First-principles data

compound  space group  method  formation energy [eV/atom]  measured
Ca1 Mg1 O6 Si2  R-3  PBEsol  -2.89  Ca1 Mg1 O6 Si2 (diopside, C2/c): formation enthalpy -3201.5 kJ/mol (298.15 K)
Co1 Hf2 Ni2 Pt1 Si4  Cm  PBEsol  -0.81  -